formula, space group, method, result
CeThO4, P4/mmm, r2SCAN shifted to the HSE06 gap, direct-transition absorption onset at α = 1 × 10⁴ cm⁻¹ 3.61 eV; computed E_onset − Eg 0.36 eV; direct-transition absorption onset at α = 10 × 10⁴ cm⁻¹ 3.73 eV; α_dir(589 nm) 0.00 per μm; ideal solar cell efficiency for a 0.5 μm thick absorber with direct absorption only 1.0 %
Hf2Se3, Cc, r²SCAN, N(EF) including spin-orbit coupling 0.44 per eV per atom
Ir2ZnSi, Fm-3m, r²SCAN, imaginary dielectric function ε2 (interband only) at 3 eV 16; imaginary dielectric function ε2 (interband only) at 5 eV 9.7
Sc5Ir2Sn4, Pbam, r²SCAN, ρλ figure of merit along the worst transport axis 75.0 ×10⁻¹⁶ Ω m²